HSE06@PBE gives ilmenite-type NbNaO$_3$ a calculated band gap of 6.10 eV. Experimentally, NbNaO3 (perovskite, Pbcm) has a band gap of 3.3 eV.

GW (G0W0 from PBE) predicts that Al$_2$GaPAs$_2$ (#156) has a calculated band gap of 1.80 eV.

GGA-PBEsol predicts that ZrReS2Te2 (P-6m2) has a calculated band gap of 0.00 eV.

GLLB-SC predicts that AlCd$_2$AgS$_4$ (#31) (+3% equibiaxial strain in (001)) has a calculated band gap of 3.01 eV.

PW91 gives TiSiO4 (Cmmm) a calculated band gap of 1.12 eV.

GW (G0W0 from PBE) gives cubic perovskite TiSrO$_3$ a calculated band gap of 3.47 eV. As measured, TiSrO3 (Pm-3m) has a band gap of 3.2 eV (cubic perovskite).

GGA-PBEsol gives MoZrTi$_2$C$_4$ (#12) (-1% equibiaxial strain in (001)) a calculated band gap of 0.00 eV.

r²SCANh gives ordered Ga$_{0.75}$Al$_{0.25}$As (#6) a calculated band gap of 1.58 eV. In experiments on Ga0.75Al0.25As (alloy, F-43m), the band gap is 1.81 eV (film, 300 K, direct, reflectivity).